At the HSE level, the aluminum-magnesium pair (Al_C–Mg_C) in C in Fd3̄m (charge 0, spin 1/2, about Cs symmetry, nucleus: C with 4 C at 1.53 to 1.55 Å, 2.43 Å from the atom with the most spin, mean of 2 alike) shows a ¹³C hyperfine tensor eigenvalue with the smallest absolute value of 7.74 MHz, a principal ¹³C hyperfine coupling constant of intermediate magnitude of 7.96 MHz, a ¹³C hyperfine principal value Azz (largest in magnitude) of 16.0 MHz and a core polarisation term of the ¹³C isotropic HFCC of -2.77 MHz.